Simulation summary

According to transition-state theory on RPBE//r2SCAN+rVV10, the reaction Si2H5* + H* → SiH2* + SiH4(g) (elimination from an adsorbed fragment; the group's SiH3 leaves with the other site's H, and its Si atom bonds to that site) at two bonded surface atoms (Si-Si2H5 and Si-H) on otherwise H-covered Si(110) (1.25 nm² cell) (remark: not checked against measurements; a lower path may exist) has a log₁₀ k at 400 °C (barrier crossing, k in s⁻¹) of -8.1, a log₁₀ k at 600 °C (barrier crossing, k in s⁻¹) of -3.3, a log₁₀ k at 800 °C (barrier crossing, k in s⁻¹) of -0.2 and a log₁₀ k at 1000 °C (barrier crossing, k in s⁻¹) of 1.9.
At the transition-state theory on rev-vdW-DF2//r2SCAN+rVV10 level, the reaction SiHCl3(g) → SiHCl2* + Cl* (dissociative adsorption; SiHCl2 goes to the Ge atom and Cl to the Si atom) at neighbouring atoms of two dimers in one row (bare Si and bare Ge) on otherwise H-covered Si(001)-2×1 (2.36 nm² cell) (remark: r2SCAN+rVV10 missed its lab check on barriers) shows a log10(k/s⁻¹) from the adsorbed state at 800 °C of 11.6 and a log10(k/s⁻¹) from the adsorbed state at 1000 °C of 11.6.
At the transition-state theory on rev-vdW-DF2//r2SCAN+rVV10 level, the reaction N-H* + InMe3 → N-InMe2* + CH4 (first ligand exchange) on (101)-oriented alpha-cristobalite SiO₂ with a surface concentration of 4.9 NH₂/nm2 (1.63 nm² supercell) (remark: r2SCAN+rVV10 missed its lab check on barriers; the surface is metastable, as it has a lower form) shows a log10(k/s⁻¹) from the adsorbed state at 100 °C of -2.6, a log10(k/s⁻¹) from the adsorbed state at 200 °C of 0.7, a log10(k/s⁻¹) from the adsorbed state at 300 °C of 2.8 and a log10(k/s⁻¹) from the adsorbed state at 400 °C of 4.3.
According to transition-state theory on r2SCAN+rVV10, the reaction SiH2(g) + NH2* → NH(SiH3)* (insertion in a surface bond) at a surface Ga atom on H-terminated GaN(0001) apart from the reaction site (H coverage of 3/4 monolayer, adjacent Ga-H group, surface supercell of 1.05 nm²) (remark: not checked against measurements; a higher saddle may lie on the way; the surface rearranged as it relaxed) has a log10(k/s⁻¹) from the adsorbed state at 700 °C of -1.9, a log10(k/s⁻¹) from the adsorbed state at 900 °C of 0.8 and a log10(k/s⁻¹) from the adsorbed state at 1100 °C of 2.8.